Crystal & Space group & Theory & Remark & Computed VBM–CBM gap [eV] \\
\hline
monoclinic ErCl$_3$ & C2/m & HSE06 & 4f levels left out & 6.33 \\